Simulation summary

Calculations on ordered AgCl0.75Br0.25 (space group I-42m) with PBEsol yield a hole conductivity effective mass (directional harmonic mean) of 0.657 m0, an isotropic shear modulus μ (Hill approximation) of 2.76 GPa, an E_Hill of 8.10 GPa, a C11 of 40.11 GPa and a C12 of 37.51 GPa. With r²SCAN+rVV10, we obtain for Ge2S2Se4Te (space group C2) (uniaxial strain ε = -3% along [010]) a longest Se bond length in the first coordination shell of 2.773 Å and a ⟨ε⊥⟩ of 0.880 %. With optPBE-vdW, we obtain for TiFeNiSi2 (space group I-4m2) a wavenumber of the lowest-lying optical phonon at the Brillouin zone centre (negative if imaginary) of 153.9 1/cm. Calculations on wurtsalt ZnZrN2 (space group P3m1) with r2SCAN yield a length of lattice vector a of 3.281 Å, a c-axis length of 5.283 Å, a mass per unit volume of 6.225 g cm⁻³, a mean distance to the closest neighbouring atom of 2.039 Å, a minimum distance from Zr to its nearest neighbors of 2.132 Å and a longest Zr bond length in the first coordination shell of 2.333 Å. With PET-OMat-S (machine-learned potential), we obtain for Ca2RhPt3 intermetallic (space group R-3m) a wavenumber of the lowest-lying optical phonon at the Brillouin zone centre (negative if imaginary) of 78.27 1/cm. With HSE06, we obtain for ordered TiSi0.5Ge0.5Te (space group P-4m2) (remark: doubtful: it includes the strain energy of another functional's geometry) a ΔH_mix relative to TiGeTe (P4/nmm) and TiSiTe (P4/nmm) of 9.600 meV per atom. With MACE-MPA-0+D3(BJ) (machine-learned potential), we obtain for K5AuSb2 (potassium gold antimonide) (space group R-3m) (remark: without LO-TO splitting) a highest-frequency Γ mode without LO–TO splitting of 177 1/cm. With WC, we obtain for SrCa2F6 (space group P-31m) a volume per atom of 16.7 Å³ per atom.